Computed values

rev-vdW-DF2//r2SCAN+rVV10 run on clean Mo(110), reaction Mo(MeCp)(CO)2(NO) → O* + C8H7MoNO2* (Mo(MeCp)(CO)2(NO) = dicarbonyl(methylcyclopentadienyl)(nitrosyl)molybdenum), 1.12 nm² surface unit cell (remark: not checked against measurements) finished: ΔE, separated reactants → adsorbed products, annealed surface = -9.84 eV
r2SCAN+rVV10//rev-vdW-DF2 run on NO* → N* + O* on Ru(101̄5) (remark: not checked against measurements) finished: reaction energy with each species adsorbed separately = -2.20 eV
HSE06-D3(BJ)//r2SCAN+rVV10 run on amorphous SiO₂ with 4.1 OH per 100 Å² of surface, reaction O-H* + Ru(EtCp)2 → O-Ru(EtCp)* + EtCpH (Ru(EtCp)2 = bis(ethylcyclopentadienyl)ruthenium) at a full inhibitor layer of butyl(dimethylamino)dimethylsilane (bound by SiMe2(nBu)(NMe2) + H* → SiC6H15* + C2H7N; 2.1 per nm²), 1.45 nm² surface unit cell (remark: not checked against measurements; one patch of a glass that a learned potential made; the slab has a lower form) finished: ΔE_rxn (separated reactants → adsorbed products) = 1.61 eV